First-principles data

compound  space group  method  result  experiment
zinc-blende ZnS  F4̄3m  DFT-r2SCAN  calculated Eg (direct) 2.719 eV  band gap = 3.6 eV (sphalerite)
2H-CuGaO2  P63/mmc  DFT-PBEsol  lowest zone-center optical phonon frequency (negative if imaginary) 52.21 cm-1  -